Calculated properties

When a Ga atom (bonded to 4 O; 3.28 Å from the defect) at an O vacancy holding one H (charge -1; as H on metal; the missing O was bonded to 1 In, 1 Ga and 2 Zn; nearest metals Ga at 1.9 Å, Zn at 2.4 Å, Zn at 2.5 Å, In at 2.9 Å and Ga at 3.4 Å) in InGaZnO₄ quenched into the amorphous state at 270 K ps⁻¹ is calculated with r2SCAN (remark: such values missed their lab check; a learned potential made the glass; it may ionize in a larger cell; metals trap two of the electrons, and in HSE06 such forms are almost never as stable as charge +1), the ⁷¹Ga QCC (C_Q) is -9.2 MHz and the η_Q is 0.72.